- Fe2Pt2O7 in P-1, #2: PBEsol+DMFT at 600 K with no U on the anions, paramagnetic, at long wavelengths zero-frequency electronic refractive index n(0) within DMFT 3.02
- Bi2NiTiO6 in R3, #146, double counting: following, bands: r2scan, kelvin: 600, wavelength: 633: r²SCAN+DMFT at 600 K with no U on the anions, paramagnetic, at long wavelengths zero-frequency electronic refractive index n(0) within DMFT 2.60
- BaCo2Sb2O8 in R-3, #148, double counting: following, bands: pbesol, kelvin: 600, wavelength: 633: PBEsol+DMFT at 600 K with no U on the anions, paramagnetic, at long wavelengths zero-frequency electronic refractive index n(0) within DMFT 2.16
- Cr3O4 in I4_1/amd, #141, double counting: fixed, bands: r2scan, kelvin: 600, wavelength: 633: r²SCAN+DMFT at 600 K with no U on the anions and a fixed double counting, paramagnetic, at long wavelengths zero-frequency electronic refractive index n(0) within DMFT 2.76
- CaV4O10 in Pmm2, #25: r²SCAN+DMFT at 600 K with no U on the anions, paramagnetic, at long wavelengths zero-frequency electronic refractive index n(0) within DMFT 2.24